crystal & space group & system & functional & remark & result \\
\hline
ZnV$_{2}$O$_{4}$ (zinc vanadium oxide) & I4$_{1}$/amd & Pb-for-vanadium substitution, 1 in 8 & optPBE-vdW & - & density of states within about 0.4 eV of the Fermi energy 0.420 states/eV per atom; spin polarization near the Fermi level 40.23 %; largest local magnetic moment (spin contribution) 1.673 Bohr magnetons \\
BaPdP (barium palladium phosphide) & P2$_{1}$3 & - & r2SCAN+D3(BJ)+SOC & - & density of states within about 0.4 eV of the Fermi energy 0.412 states/eV per atom \\
Mn6Co5Ni & Immm & neutral Mn vacancy (next to 7 Co and 1 Ni), 24-atom cell & HSE06 & doubtful: the cells may be in different spin or electronic states, so their differences needn't come from the stated change & density of states within about 0.4 eV of the Fermi energy 0.313 states/eV per atom; spin polarization near the Fermi level -41.18 %; M$_{tot}$ per cell 58.61 Bohr magnetons \\
LaScNiP$_{2}$ (lanthanum scandium nickel phosphide) & P6$_{3}$mc & neutral La antisite on the Sc site, 30-atom cell & HSE06 & doubtful: the average over energy may be far from the value at the Fermi level itself, and can even change the other way & density of states within about 0.4 eV of the Fermi energy 0.114 states/eV per atom \\
Mg3Y3Cu2Ga & P31m & - & HSE06 & - & density of states within about 0.4 eV of the Fermi energy 0.580 states/eV per atom \\
ScTi3Fe8 & R3m & - & r2SCAN & doubtful & density of states within about 0.4 eV of the Fermi energy 0.559 states/eV per atom; spin polarization near the Fermi level -12.50 %; largest local magnetic moment (spin contribution) 2.534 Bohr magnetons \\
TiSnSe$_{4}$ (titanium tin selenide) & P$\bar{1}$ & - & HSE06+D3(BJ) & doubtful: the cell's symmetry or starting geometry may have kept it from a lower structure & density of states within about 0.4 eV of the Fermi energy 0.182 states/eV per atom \\
SrMg8Zn4 & C2/m & - & MS-PBEl & doubtful & density of states within about 0.4 eV of the Fermi energy 0.378 states/eV per atom \\
LaScCu4 & Cmmm & - & PBEsol & - & density of states within about 0.4 eV of the Fermi energy 0.685 states/eV per atom \\
Hf3VIr12 & P4/mmm & Au substituting for Ir (site 2 of 5), 1 in 24 & PBEsol & - & density of states within about 0.4 eV of the Fermi energy 0.618 states/eV per atom \\
intermetallic NbVMn$_{2}$ & P4/mmm & Mg-for-Mn substitution, 12.5% Mg & v2-sregTM & - & density of states within about 0.4 eV of the Fermi energy 0.601 states/eV per atom \\
Zr$_{2}$Ti$_{3}$V$_{3}$N$_{4}$ (zirconium titanium vanadium nitride) & Pm & S-for-N substitution (next to 2 Ti and 4 V), 1 in 8 & HSE06 & - & density of states within about 0.4 eV of the Fermi energy 0.409 states/eV per atom \\
intermetallic CaAg$_{2}$Cu$_{9}$ & C2/m & neutral Cu vacancy (site 3 of 3), 36-atom cell & HSE06 & - & density of states within about 0.4 eV of the Fermi energy 0.259 states/eV per atom \\
intermetallic Ni$_{4}$AuIn & F$\bar{4}$3m & neutral Ni antisite on the In site, 24-atom cell & r2SCAN+rVV10 & not the ground state; doubtful & density of states within about 0.4 eV of the Fermi energy 1.125 states/eV per atom \\
HfZrTi$_{2}$N$_{4}$ (hafnium zirconium titanium nitride) & P4/mmm & Ge-for-Ti substitution, 1 in 8 & HSE06 & - & density of states within about 0.4 eV of the Fermi energy 0.313 states/eV per atom \\
intermetallic TiRhPdGa & I$\bar{4}$m2 & - & r2SCAN+SOC & - & density of states within about 0.4 eV of the Fermi energy 0.501 states/eV per atom \\
MoCo$_{3}$Si$_{2}$Ge$_{2}$ & P1 & - & WC & - & density of states within about 0.4 eV of the Fermi energy 0.809 states/eV per atom \\
Ba$_{2}$Cu$_{4}$SnGe$_{3}$ (barium copper tin germanide) & P$\bar{4}$m2 & neutral Ge vacancy (4-fold site), 30-atom cell & HSE06 & - & density of states within about 0.4 eV of the Fermi energy 0.425 states/eV per atom \\
NbW$_{3}$CN$_{3}$ & Cm & Sb-for-W substitution (next to 1 C and 5 N), 1 in 9 & PBEsol & - & density of states within about 0.4 eV of the Fermi energy 0.364 states/eV per atom \\
Hf$_{6}$FeGe$_{2}$ (hafnium iron germanide) & P31m & neutral Hf vacancy (14-fold site), 27-atom cell & HSE06 & - & density of states within about 0.4 eV of the Fermi energy 0.620 states/eV per atom \\
Rh$_{2}$CuSi (rhodium copper silicide) & P4/mmm & In-for-Si substitution, 1 in 8 & r2SCAN+SOC & - & density of states within about 0.4 eV of the Fermi energy 0.513 states/eV per atom \\
Y$_{3}$NiGa$_{3}$Si$_{2}$ (yttrium nickel gallium silicide) & P31m & neutral Si antisite on the Ga site, 27-atom cell & SOGGA11 & - & density of states within about 0.4 eV of the Fermi energy 0.445 states/eV per atom \\
intermetallic BaIr$_{2}$In$_{9}$ & P6/mmm & Fe-for-Ir substitution, 1 in 4 & PBEsol & - & density of states within about 0.4 eV of the Fermi energy 0.279 states/eV per atom \\
Sb$_{3}$Se$_{2}$ & R$\bar{3}$m & I-for-Se substitution, 1 in 14 & r2SCAN+D3(BJ) & - & density of states within about 0.4 eV of the Fermi energy 0.452 states/eV per atom \\